First-principles data

When Ca substituting for Sn in SnS2 [I41/amd] (1 in 8) is calculated with vdW-DF3-opt1, the energy of substitution is -0.7 eV.
When the (10-10) surface of PdNiIn3 [P-3m1] (11.5 Å film) is calculated with r²SCAN+rVV10, the work function is 4.5 eV.
When a neutral Cu-on-Au antisite (Cu_Au) in Pt-Au-Cu compound Pt₂AuCu₉ [P4/mmm, no. 123] (48-atom supercell, elemental reference states) is calculated with SevenNet-0 (machine-learned potential), the E_f is 0.2 eV.
When the Ti-Co-Ni compound Ti₅Co₆Ni [Immm, no. 71] is calculated with PBEsol, the elastic-constant Debye temperature TD is 445.2 K.